First-principles data

crystal  symmetry  system  method  result
lithium bismuthate (LiBiO3)  R-3  -  r2SCAN+rVV10  cell volume per atom 12.2 Å^3/atom
Al27Ga9N36 containing the Li–O defect complex  -  -  HSE06 configuration-coordinate curves (equal parabolas), with PBE+U band edges corrected to HSE06  hole capture barrier height 0.181 eV
Zn4Cu2Rh2Y3  Immm  -  r2SCAN meta-GGA  calculated band gap 0.00 eV
lithium aluminum telluride (LiAlTe2)  I-42d  Sb_Te center  r2SCAN, against HSE06's band edges  donor ionization energy 2.52 eV; dopant acceptor level above the valence band maximum 1.31 eV; depth of the deepest CTL from the closest band edge 1.31 eV
1H-AlCaSi  -  -  GGA-PBE  ΔHf -0.39 eV per atom
GdLu2Cd3  Cmmm  -  r2SCAN meta-GGA  highest magnetic moment on any atom 7.39 Bohr magnetons; μ_0M_s 0.62 T; Fermi-level spin polarization magnitude 14 %; energetic preference for ferromagnetism over the lowest-lying alternative ordering 6 meV per magnetic atom
Ir(111) surface under +0.4% strain  -  -  RPBE  d-band center -2.15 eV; minimum exchange energy with the second layer 0.00 eV; offset of OH above the linear scaling relation 0.18 eV
strontium thioaluminate (SrAl2S4)  P21  -  r2SCAN+U ΔSCF, scaled to measurement  predicted lowest 4f → 5d excitation energy of Eu²⁺ 2.94 eV
Si: the Si(001) surface with 2 Cl and 1 Si added, structure b8b3fd  -  -  r2SCAN meta-GGA  energy change from the start -0.40 eV
PdSr4O6  R-3c  -  r2SCAN meta-GGA  calculated minimum vertical gap between the valence and conduction bands 2.01 eV
sodium bismuth fluoride (NaBiF4)  P4/mmm  -  r2SCAN meta-GGA  ΔHf -2.75 eV per atom
Co3Si (111) surface  Pm-3m  -  GGA-PBE  γ_surf 1.79 J/m²
SnHf3CsSb4 (0001) surface  P6/mmm  -  r2SCAN+rVV10  work function Φ 3.40 eV
WLiNaO4  P4122  -  r2SCAN meta-GGA  magnetic moment 0.00 μ_B/atom
Al48N48:O  -  -  VASP (PBEsol, Makov-Payne)  (+/−) CTL depth 0.0798 eV; optical ionisation energy (E_opt) 1.75 eV
GaSb–AlSb alloy (40% AlSb) doped with Ge to 10^20.05 cm⁻³, grown at 700 °C, anion share 0 and a hydrogen partial pressure of 10^−3 bar, with a post-growth anneal at 350 °C  -  -  VASP (PBEsol with hybrid band edges)  log₁₀(p/cm⁻³) 19.88; acceptor ionization energy 0.0187 eV; log₁₀ solid solubility (cm⁻³) 20.25; supersaturation Δμ -0.0509 eV